DFT results

crystal, symmetry, functional, result
Mg3HgO4, Imm2, AM05, hole mass (harmonic mean over directions) 1.996 m_e
Ta2NbTiS8, Pmm2, rVV10, bulk modulus 51 GPa